Computed values

Formula & Symmetry & Case & Theory & Remark & Result \\
\hline
YAG (yttrium aluminum garnet) & Ia$\bar{3}$d & Ir-for-Al substitution ($\mathrm{Ir_{Al}}$), 16a site, CN = 6 (O), d$_{avg}$ = 1.92 Å & DFT-r2SCAN & the spin is unsure & number of unpaired electrons in the +3 charge state 3; number of unpaired electrons in the +2 charge state 2; number of unpaired electrons in the +1 charge state 1; number of unpaired electrons in the 0 charge state 0.0; number of unpaired electrons in the -2 charge state 0.0; number of unpaired electrons in the -4 charge state 0.0 \\
ordered Ga$_{0.875}$Al$_{0.125}$As & F$\bar{4}$3m & Ir-for-Al substitution ($\mathrm{Ir_{Al}}$), alloy with an ordered atomic arrangement & DFT-r2SCAN & the spin is unsure & number of unpaired electrons in the +2 charge state 0.0; number of unpaired electrons in the -2 charge state 2; on-site magnetic moment of Ir in the -2 charge state, integrated over the PAW sphere 0.86 μB \\